Simulation summary

Ru on Zr's site in amorphous Ru50Zr50, mean over sites by r²SCAN (remark: not checked against measurements; a learned potential made the glass; only 1 site gave a value) => ΔE_sub, reference: bulk Ru, bulk Zr 1.95 eV
am-In2O3, O atom (bonded to 4 In; 3.03 Å from the defect) at an O vacancy (charge 0; the missing O was bonded to 3 In; nearest metals In at 1.5 Å, In at 1.8 Å, In at 3.0 Å, In at 3.6 Å and In at 3.7 Å) by r²SCAN (remark: such values missed their lab check; a learned potential made the glass) => ¹⁷O QCC (C_Q) 1.94 MHz, quadrupole asymmetry parameter η 0.59
[Fe(NH3)3(H2O)3]3+ (solvent: water), geometry: octahedral, multiplicity: 6 by B3LYP-D4/C-PCM with no outer waters => O–H bond length for the most positively charged H 0.973 angstrom, ZPVE 497.2 kJ mol⁻¹, Fe coordination number 6
N vacancy near the interface of Si3N4 on the polar faces of Al0.25Ga0.75N, 5.8 Å into the Al0.25Ga0.75N from interface 2, the N face, (000-1), of Al0.25Ga0.75N against Si3N4, at a site bonded to 2 Al + 2 Ga, Fermi level at the VBM of Al0.25Ga0.75N, against N2 molecules by HISS (remark: one site in one model; not checked against measurements) => ΔHf (q = +3) -1.85 eV, ΔHf (q = +2) -0.57 eV, ΔHf (q = +1) 0.80 eV, ΔHf (q = 0) 5.01 eV
3C-carborundum [#216], B interstitial (B_i), q = +1, defect density 1×10²⁰ cm⁻³, RTA at 300 K, without phonon-carrier scattering by r²SCAN + T-matrix and Boltzmann transport (remark: this method missed its lab check on dopants that give free carriers; the defect's scattering is probably a little low; may not be converged in the phonon mesh) => frequency at which the cumulative κL reaches 50% of its total 3.4 THz, mean free path below which phonons carry 50% of the heat 1200 nm
aqueous reaction with reactants Si(OH)2(CH3)(OSiH3) and NH2OH and products Si(OH)2(CH3)(ONH2) and SiH3(OH), non-ionized species at 1 mol·L⁻¹ in pure water, solvent not modeled explicitly by PBE0-D3(BJ)/SMD//B3LYP-D4 (remark: checked against only a few measurements) => G(products) − G(reactants) at 25 °C 20.0 kJ mol⁻¹
a-InGaZnO4 obtained at a quenching rate of 270 K ps⁻¹, O atom (bonded to 1 Ga and 3 Zn at 1.92 to 2.06 Å), defect-free, melt-quenched sample 1 by r²SCAN with semicore states (remark: such values missed their lab check; a learned potential made the glass) => ¹⁷O QCC (C_Q) -3.20 MHz
surface reaction NH2NH(ads) → NH2N(ads) + H(ads) on the Mo/N-terminated (001) plane of β-Mo2N by optB88-vdW//rev-vdW-DF2 (remark: not checked against measurements) => energy of reaction with all species adsorbed separately -0.04 eV
gaseous SiF3(SMe)⁻, doublet, in loosely held pieces, anion of: trifluoro(methanethiolato)silane by ωB97X-D3(BJ) => distance between the closest pair of silicon and fluorine atoms 1.621 angstrom, d(Si–S) 1.986 angstrom
Cu3Al [#59], 0.2 at.% Al excess, a < b by PBEsol + transition-state theory with r²SCAN vibrations (remark: the same calculation in r2SCAN missed its lab check on diffusion in compounds; leaves out a mechanism that could be faster; a lower path may exist) => activation energy for net-transport (not tracer) diffusion of Al along the a axis at 300 °C 1.74 eV, log₁₀ of the a-axis Al diffusivity for net mass transport (not the tracer diffusivity) in cm²/s at 100 °C -27.9, log₁₀ of the a-axis Al diffusivity for net mass transport (not the tracer diffusivity) in cm²/s at 300 °C -19.7, log₁₀ of the a-axis Al diffusivity for net mass transport (not the tracer diffusivity) in cm²/s at 400 °C -17.4
a-SiO2 (4.1 OH/nm²), band of the O-H stretch of OH bonded to Si (2 modes per cell) at the reacting site before the step O-H* + Si(nPr)(OMe)3 → O-Si(nPr)(OMe)2* + MeOH, cell area 1.5 nm² by rev-vdW-DF2 (remark: one small patch, and a learned potential made the glass) => mean internuclear distance r of the bonds taking part in the stretch 0.970 angstrom
C-doped monoclinic HfO2 (P21/c) with 3.12% of cation sites substituted, fully relaxed Hf31CO64 supercell, one special quasi-random structure by r²SCAN+rVV10 (remark: not checked against measurements) => direction-averaged optical permittivity 4.50
gas-phase dissociative electron attachment e⁻ + CoCp(CO)(N2) → CoCp(N2)⁻ + CO by PBE0-D3(BJ)//ωB97X-D3(BJ) (remark: not checked against measurements; the double hybrid and the other functionals disagree; a ground state's spin is unsure) => reaction threshold energy from thermochemistry at 0 K 0.70 eV
F_O defect in a-Ga-Zn-O (Ga/Zn = 1/2), 4-fold O site, pre-defect Zn–O distances 1.90/1.92/1.95/2.04 Å by DD-PBE0 (remark: a learned potential made the glass; not checked against measurements; one site in one model; the ion has left its site, so it's more like an interstitial near a neutral vacancy) => (+/-) charge transition level below the CBM 0.14 eV
polar Pca2₁ Hf0.5Zr0.5O2 containing Y on 6.25% of cation sites together with compensating O-site vacancies on 1.56% of O sites, -2% biaxially strained (001) film, disorder represented by a single Hf15Zr15Y2O63 SQS, concerted polarization flip, polar and spacer layers exchanging roles by LDA (remark: the same calculation in r2SCAN+rVV10 missed its lab check; real films switch at far lower fields) => homogeneous-switching coercive field from the path's steepest slope, forward 8.9 MV/cm, intrinsic coercive field for backward switching, from the steepest slope of the energy path 6.8 MV/cm
clean Si-terminated CaSi2(0001) surface (R-3m), terminated with the top layer 0.95 Å above the next ((Si)) layer, (1×1) surface cell by r²SCAN => surface interlayer relaxation Δd12/d0 (negative for contraction) -24.5 %